Computed values

formula  symmetry  functional  calculated band gap E_g [eV]
intermetallic TaRu3  I4/mmm, #139  DFT (PBEsol)  0.00